ZnSiAs2 (#122), in the unit cell of CdSiAs2 by PBEsol (remark: doubtful: the gap is so narrow that the bands may be inverted) -> hole effective mass mh* harmonically averaged over directions 0.054 m₀
Pb4SSe2Te (#12), uniaxially strained by +1% along [010] by PBEsol (remark: doubtful: the gap is so narrow that the bands may be inverted) -> effective mass of electrons 0.11 m₀
SnSi2O6 (#21), +2.4% strain along the [010] axis, no transverse cell relaxation by HSE06@PBE -> calculated band gap 5.04 eV
Ge3SSeTe (#156) by LDA -> calculated band gap 0.27 eV